## O vacancy with added H near the amorphous ZrO₂/amorphous Al₂O₃ interface, at a depth of 0.9 Å in amorphous Al₂O₃ from interface 1
r²SCAN results
remark: one site in one model; the glass itself may hold the carrier; a nearby site is lower; a lower state of another sort isn't counted; the same calculation in HSE06 missed its lab check
(+1/0) charge transition level above the a-ZrO₂ VBM: 3.86 eV